* Zn$_2$Sn$_2$P$_3$As (space group C2, No. 5): PBEsol+U electron effective mass 0.06 m_e
* MgZnPb$_2$Sb$_4$ (space group I-4, No. 82): DFT-PBEsol volume 34 Å³/atom